| crystal | case | theory | E$_{vac}$ − E$_{F}$ [eV] |
|---|---|---|---|
| TiSnS3Se | sheet, +1% biaxial strain in its plane | LDA | 6.2 |